1. scandium oxyiodide (ScOI) [P4/nmm, No. 129]: r2SCAN+D4 holes' least distance to the next band, among the states near their edge 0.00 eV, hole mass in the lightest direction 0.40 mₑ, hole mass in the heaviest direction 9.21 mₑ, holes' distance to the next band at their edge 0.13 eV, mean hole mass within the layers 0.40 mₑ